Simulation summary

## ZrAuIn (space group F-43m), (100) surface
r²SCAN results
surface formation energy: 1.7 J/m^2